Calculated properties

Calculations on Bi1 Fe1 Te3 [Pm-3m] with PET-OMat-S (machine-learned potential) yield a bulk modulus B of 55 GPa.
With SevenNet-0 (machine-learned potential), we obtain for GeSn3S7Te [R3m] a bulk modulus B of 34 GPa.
With optB88-vdW, we obtain for NbSSe [R3m] (on the lattice of MoSSe) a bulk modulus B of 60 GPa.
Calculations on Li2 Pb1 Sn1 [P4/mmm] with MACE-MPA-0 (machine-learned potential) yield a bulk modulus B of 31 GPa.